Q: What does RPBE//r²SCAN+rVV10 give for the removal of one surface atom as SiH2(g) on initially clean Si(100)-p(2×2) with buckled dimers after adsorption of 13.5 H atoms per nm² (surface area of 1.18 nm² per cell) (remark: not checked against measurements; a rebuilt layer, which a real surface needn't reach; an upper bound)?
A: The E_removal (easiest site found, any ligands from the surface) is 2.33 eV.

Q: What does r²SCAN+rVV10 give for the removal of one surface atom as Cu(g) on clean Cu(110) surface after uptake of 1.4 O atoms/nm² (surface area of 0.72 nm² per cell) (remark: not checked against measurements; an upper bound)?
A: The E_removal (easiest site found, any ligands from the surface) is 4.39 eV.

Task: estimate the rev-vdW-DF2//r²SCAN+rVV10 result for the removal of one surface atom as HfCl4(g) on initially clean monoclinic HfO₂(1̄11) with 5.3 HCl per nm² adsorbed (surface area of 1.31 nm² per cell) (remark: not checked against measurements; a rebuilt layer, which a real surface needn't reach; an upper bound).
Answer: E_removal (easiest site found, any ligands from the surface) 4.97 eV